Simulation summary

ordered YSc0.5In0.5N2 (C2/m, No. 12), ε_[001] = -2.4%, uniaxial by DFT (LDA) => calculated band gap 0.87 eV
Cd1 Cu1 Te3 Zn1 (Imm2, No. 44) by DFT-PBEsol => calculated band gap 0.00 eV
N4 Ta1 Ti2 W1 (P3m1, No. 156), (0001) in-plane biaxial strain of +1.5% by DFT-PBE => density of states within about 0.2 eV of the Fermi level 0.416 states/eV per atom
Sb1 Sc1 Se2 Te1 (P2/m, No. 10) by hybrid DFT (HSE06) => calculated band gap 0.71 eV
Cr1 Hf1 O4 (P2_1/c, No. 14) by PBE+U => lattice constant a 4.907 Å, lattice constant b 4.698 Å, lattice constant c 11.71 Å, β of the conventional cell 91.10 °
GaAlAsP (Cm), +1.5% uniaxial strain along [100] by PET-OMat-S (machine-learned potential) => volume 22.4 Å³ per atom
Hf3Zr2N5 (C2/m) by DFT (r2SCAN) => shortest distance from N to its first shell of neighbours 2.214 Å, longest distance from N to its first shell of neighbours 2.348 Å
Al1 B1 Sb2 (P-4m2, No. 115), ε_[110] = +2.4%, uniaxial by DFT-PBE => lowest optical phonon at the zone centre (negative if imaginary) 76.47 cm⁻¹
Hf2ZrTaO8 (C222) by DFT (r2SCAN) (remark: doubtful) => density of states within about 0.4 eV of the Fermi level 0.264 states/eV per atom
Nb1 W3 (Fm-3m, No. 225) by DFT-PBEsol => density of states within about 0.2 eV of the Fermi level 0.407 states/eV per atom, mean Fermi velocity 7.849 10⁵ m/s, shear modulus (Hill average) 130.3 GPa, Young's modulus (Hill average) 339.9 GPa, elastic constant C11 493.5 GPa, elastic constant C12 187.6 GPa
C2 Pb1 Si2 Sn1 (P3m1, No. 156), using the TiSi2C2Sn cell parameters by DFT (LDA) => density of states within about 0.2 eV of the Fermi level 0.277 states/eV per atom
ordered VS0.5SeTe0.5 (P3m1, No. 156) by DFT (r2SCAN) => density of states within about 0.2 eV of the Fermi level 0.281 states/eV per atom, spin polarisation near the Fermi level -52.47 %, largest spin moment on one atom 0.998 μB